Q: What does r²SCAN give for a B-on-C substitution (B_C) (site 1 of 4) in ordered Hf0.875Ti0.125C [P4/mmm, no. 123] (sublattice concentration 1/16)?
A: The energy of substitution is 1.44 eV.